First-principles data

orthorhombic La3Rh4Ge4 [Immm] (relaxed using the r2SCAN functional, a the shortest axis and c the longest) was studied in PBEsol, where its average Fermi velocity equals 3.66 ×10⁵ m/s.
Within LAK, monoclinic TaS3 [C2/m] (relaxed using the r2SCAN functional, b the shortest axis and a the longest) (remark: without dispersion, so weakly bound layers or chains may lie too far apart) is found to have an average Fermi velocity of 5.69 ×10⁵ m/s.